According to r²SCAN with HSE06 band edges, a substitutional Sb impurity at the Sn site in SnSrF₆ (Fm3̄m, no. 225) has a FWHM at 300 K of the luminescence from hole capture by a centre of charge 0 of 0.93 eV.
According to r²SCAN with HSE06 band edges, a substitutional Si impurity at the Sb site in NdBa₂SbO₆ (R3̄, no. 148) (remark: further charges may be stable) has a photoluminescence linewidth at 300 K for recombination of a conduction-band electron with the defect in charge state 0 of 0.70 eV.